Calculated properties

With GGA-PBE, we obtain for MgZrBi2 [R-3m] (+0.5% uniaxial strain along [0001]) a computed energy band gap of 0.0 eV.
Calculations on monoclinic W2Re2SSe7 [#6] (uniaxial strain ∥ [100]: +1.2%) with rVV10 yield a computed energy band gap of 0.0 eV.
Calculations on orthorhombic CoNi2AgAl4 [#47] with GGA-PBE yield a computed energy band gap of 0.0 eV.
With GGA-PBEsol, we obtain for trigonal Ti3Nb3Al2C4 [#164] (+2% biaxial (0001) strain at constant perpendicular cell length) a computed energy band gap of 0.0 eV.
With GW (G0W0 from PBE), we obtain for In2GaAlO6 [P-6m2] (+2.25% uniaxial strain along [0001]) a computed energy band gap of 3.4 eV.
Calculations on InGa2ScN4 [P-42m] with B3LYP yield a computed energy band gap of 3.4 eV.
Calculations on triclinic In8SnSiO16 [#2] (at 6 GPa) with PBE0@PBE yield a computed energy band gap of 3.6 eV.
Calculations on trigonal WVS2Te2 [#156] with HSE03 yield a computed energy band gap of 0.0 eV.
With optB86b-vdW, we obtain for Pt2Ti2GeSi3 [Pm] (on the lattice of Pt2Ni2GeSi3) a computed energy band gap of 0.0 eV.
With PBE+D3, we obtain for wurtzite zinc(II) oxide a computed energy band gap of 0.7 eV. Measurements on ZnO (P63mc) find a band gap of 3.2 eV (bulk).
With B3LYP, we obtain for orthorhombic Na2HOI [#62] a computed energy band gap of 4.9 eV.
With GGA-PBE, we obtain for monoclinic Ti3IrSi4 [#6] a computed energy band gap of 0.0 eV.
Calculations on cubic Sr3AsSb [#221] (at 1 GPa) with PBEsol+D3(BJ) yield a computed energy band gap of 0.3 eV.
With WC, we obtain for rhombohedral Zn2HfSiO6 [#146] a computed energy band gap of 3.5 eV.
Calculations on PbSnO2 [P4mm] (+3.6% biaxial strain in the (001) plane) with HSE06@PBE yield a computed energy band gap of 1.7 eV.
With optB88-vdW, we obtain for GeSiN2 [P3m1] a computed energy band gap of 1.5 eV.
Calculations on WMoO6 [Amm2] (+3% biaxial strain in the (001) plane, other dimensions held) with vdW-DF-C09 yield a computed energy band gap of 0.0 eV.
Calculations on trigonal Ga2PAs [#156] (P3m1-ordered, unlike-pair fraction 33%) with GGA-PBEsol yield a computed energy band gap of 0.9 eV. Experimentally, GaP0.5As0.5 (alloy, F-43m) has a band gap of 2.05 eV.
With optB86b-vdW, we obtain for In2Al3N2As3 [R3m] a computed energy band gap of 0.0 eV.
With HSE, we obtain for tetragonal NaSb2NbO6 [#99] a computed energy band gap of 1.5 eV.
With GW (G0W0 from PBE), we obtain for Ge5STe4 [Cm] a computed energy band gap of 0.6 eV.
Calculations on rhombohedral InAl3O6 [#148] with GW (G0W0 from PBE) yield a computed energy band gap of 6.1 eV.
With WC, we obtain for rhombohedral ScBN2 [#160] (lattice parameters set to AlBN2 values) a computed energy band gap of 2.6 eV.
Calculations on monoclinic ZrTi3O8 [#8] with PW91 yield a computed energy band gap of 2.3 eV.
With GGA-PBEsol, we obtain for tetragonal SrCaTi2O6 [#121] (-3.6% (001) biaxial strain) a computed energy band gap of 2.4 eV.
With HSE06@PBE, we obtain for orthorhombic Ga3AlAs4 [#25] (-1% (100) biaxial strain) a computed energy band gap of 1.6 eV. In experiments on Ga0.75Al0.25As (alloy, F-43m), the band gap is 1.81 eV (film, 300 K, direct, reflectivity).
Calculations on SrBa2F6 [P-3m1] (+3.38% shear strain between [0001] and [11-20]) with HSE06@PBE yield a computed energy band gap of 8.8 eV.
Calculations on HfSn3O6 [P4/mmm] with HSE06@PBE yield a computed energy band gap of 2.8 eV.
Calculations on GaB3N3P [P3m1] (on the lattice of AlB3N3P) with GW (G0W0 from PBE) yield a computed energy band gap of 1.2 eV.
Calculations on trigonal TaMoS3Se [#156] (uniaxial strain ∥ [1-100]: +1%) with RPBE yield a computed energy band gap of 0.0 eV.
Calculations on inverse perovskite lithium barium fluoride with r²SCAN yield a computed energy band gap of 7.3 eV. In the lab, LiBaF3 (Pm-3m) shows a band gap of 9.8 eV.
With GGA-PBEsol, we obtain for a 2D form of CdPbO2 (both in-plane lattice constants changed by -2%) a computed energy band gap of 1.4 eV.